DFT results

non-crystalline SiO₂–MgO–B₂O₃ (43.7 mol% SiO₂, 41.4 mol% MgO, 14.9 mol% B₂O₃) by r²SCAN with HSE06's shift (remark: a learned potential made the glass) -> theoretical optical band gap (Tauc) 6.32 eV, RI at 633 nm 1.554